First-principles data

1. stibnite Sb2S3 (Pnma), As on Sb's site, on the 4c site with 5 S neighbours at a mean 2.70 Å: DFT-HSE06 (remark: this charge state isn't settled) nearest-neighbour As–S distance, charge state +2 2.23 angstrom, distance of the As atom from the lattice site, charge +2 0.42 angstrom, nearest-neighbour As–S distance, charge state 0 2.24 angstrom, distance of the As atom from the lattice site, charge 0 0.30 angstrom, nearest-neighbour As–S distance, charge state -2 2.26 angstrom, distance of the As atom from the lattice site, charge -2 0.81 angstrom